DFT results

- PtAu2Zn (P4/mmm): r2SCAN field gradient Vzz (Pt) -12.5 ×10²¹ V/m², field gradient's asymmetry (Pt) 0.00, field gradient Vzz (Au) 14.1 ×10²¹ V/m², field gradient's asymmetry (Au) 0.95, quadrupole coupling size (Au) 186 MHz, highest NQR line (Au) 106 MHz
- K2O12Os3W (Cm, #8): r2SCAN Neel temperature 188 K
- CeCr2O8Tl (C2/m, #12): r2SCAN+U shifted to the HSE06 gap refractive index at long wavelengths 1.95, electronic permittivity 3.79, refractive index at 589 nm 2.01, birefringence at long wavelengths 0.075, birefringence at 589 nm 0.079, onset of direct absorption at 1 per μm 4.54 eV
- La21Mn8C12Bi7 (Fm-3m): r2SCAN + spin-orbit coupling magnetic anisotropy constant 0.17 MJ/m³, magnetic anisotropy energy 0.15 meV per magnetic atom
- BaLaAuSe2S (Cmcm): HSE06 + spin-orbit coupling undoped conductivity over relaxation time (900 K) 1.1e-05 ×10¹⁸ per Ω m s
- Au2SbSr (Cmcm, #63), 197Au Mössbauer parameters: r2SCAN quadrupole splitting (Au) 1.46 mm/s, field gradient Vzz (Au) 11.9 ×10²¹ V/m², field gradient's asymmetry (Au) 0.99
- In2O3 (100) (Ia-3) covered by SiO2 (01-11) (P3_221): r2SCAN+rVV10 work of separation 1.59 J/m², interface dipole -1.69 eV
- BaCaRhSr2 (P4/mmm, #123): r2SCAN field gradient Vzz (Rh) 0.03 ×10²¹ V/m²
- CdTe3Zn2 (Cc, #9), Gd_Cd, in the growth that favours it most: r2SCAN+rVV10 with HSE06 band edges (remark: further charges may be stable) formation energy with Fermi level in mid gap 1.52 eV
- VMnCo4Si2 (R-3m): r2SCAN + spin-orbit coupling magnetic anisotropy constant -0.20 MJ/m³, magnetic anisotropy energy -0.023 meV per magnetic atom
- BaO17Si5Y4 (P2_1/m, #11), La_Ba, in the growth that favours it most: r2SCAN with HSE06 band edges (remark: further charges may be stable) formation energy with Fermi level in mid gap -0.36 eV
- AgO8RuS2 (C2/m, #12), at 300 K: r2SCAN median free path (heat carriers) 2.2 nm, median lifetime (heat carriers) 0.96 ps
- GePtSe (Pca2_1, #29), V_Pt: HSE06 (remark: further charges may be stable) transition level above valence band (+2/0) 0.46 eV, transition level below conduction band (+2/0) 0.39 eV
- Si (111) (Fd-3m) covered by NiTe2 (0001) (P-3m1): r2SCAN+rVV10 (remark: this method failed a lab check: work of separation) work of separation 1.56 J/m²
- CoGa2Mn (I4/mmm, #139): r2SCAN quadrupole coupling size (Co) 78.1 MHz, highest NQR line (Ga) 7.10 MHz
- La2IrS5 (Pbam): r2SCAN field gradient Vzz (Ir) -5.38 ×10²¹ V/m², field gradient's asymmetry (Ir) 0.36